r2SCAN+SOC predicts that Ge on the C site (Ge_C) in CCo3CuLa (P6/mmm, No. 191) (1 in 6) has an electronic DOS in a window of about ±0.4 eV centered on the Fermi energy of 0.790 states/eV per atom.
HSE12s gives B2 YbZn (Pm-3m, No. 221) an electronic DOS in a window of about ±0.4 eV centered on the Fermi energy of 0.501 states/eV per atom.